Computed values

We ran r²SCAN+rVV10 on the (110) surface of MgRh2Se4 (Fd-3m) (remark: may be polar) and found that its surface energy per unit area is 1.10 J m-2. When a (0001)-oriented BaY₂ReIrH₁₂ surface (R3m) is calculated with r2SCAN (remark: may be polar), the surface energy per unit area is 0.52 J m-2. We ran r2SCAN on the (10-11) surface of Ni3GeO8 (R-3m) (no spin) and found that its surface energy per unit area is 2.08 J m-2. We ran r²SCAN+rVV10 on a (10-11)-oriented GaSi₄As surface (P6₃mc) (remark: may be polar) and found that its surface energy per unit area is 1.40 J m-2. When a (01-12)-oriented ordered Ba₀.₅Sr₀.₅CuAs surface (P-3m1) is calculated with r2SCAN, the surface energy per unit area is 0.73 J m-2. When a (001)-oriented Ta₄PtP surface (P4/mcc) is calculated with r2SCAN, the surface energy per unit area is 2.41 J m-2. When a (10-12)-oriented ErMg₂SeS₂ surface (P-3m1) is calculated with r2SCAN, the surface energy per unit area is 0.54 J m-2. When a (132)-oriented TlAuGeTe₃ surface (Cmcm) is calculated with r2SCAN (remark: perhaps lowered by a distortion), the surface energy per unit area is 0.19 J m-2. We ran r2SCAN on a (011)-oriented NbW₃ surface (Immm) and found that its surface energy per unit area is 3.66 J m-2. We ran r2SCAN on a (11-26)-oriented YCu₃S₃ surface (R-3) and found that its surface energy per unit area is 0.54 J m-2. When a (001)-oriented MgMnS₂ surface (Pmn2₁) is calculated with r²SCAN+rVV10, the surface energy per unit area is 0.53 J m-2. When a (010)-oriented CuAu₂NbTeSe₃ surface (Cm) is calculated with r2SCAN, the surface energy per unit area is 0.43 J m-2. When a (023)-oriented Ti₃InN surface (Cmcm) is calculated with r2SCAN, the surface energy per unit area is 1.90 J m-2. We ran r2SCAN on a (111)-oriented orthorhombic Co₂P surface and found that its surface energy per unit area is 2.00 J m-2. We ran r2SCAN on the (10-11) surface of AgTaO3 (R-3c) (remark: may be polar) and found that its surface energy per unit area is 1.38 J m-2. When the (01-11) surface of LiGa7N7H (P3m1) is calculated with r2SCAN (remark: may be polar), the surface energy per unit area is 1.81 J m-2. When the (102) surface of CuZnS2 (I-42d) is calculated with r2SCAN, the surface energy per unit area is 0.53 J m-2. When the (0001) surface of Al5BO5 (R3) is calculated with r2SCAN (remark: may be polar), the surface energy per unit area is 1.49 J m-2. We ran r²SCAN+rVV10 on a (10-10)-oriented LiInSi surface (P6₃mc) and found that its surface energy per unit area is 0.82 J m-2. When the (0001) surface of KLaCd2Te2S2 (P-3m1) is calculated with r²SCAN+rVV10, the surface energy per unit area is 0.48 J m-2. When a (10-12)-oriented ScS surface (P6₃/mmc) is calculated with r2SCAN, the surface energy per unit area is 0.97 J m-2. When the (031) surface of In2GeTe3 (Imm2) is calculated with r2SCAN, the surface energy per unit area is 0.23 J m-2. When a (100)-oriented orthorhombic CaFeO₃ surface is calculated with r2SCAN, the surface energy per unit area is 1.03 J m-2. When a (301)-oriented TlGeTe₂ surface (I4/mcm) is calculated with r²SCAN+rVV10, the surface energy per unit area is 0.33 J m-2.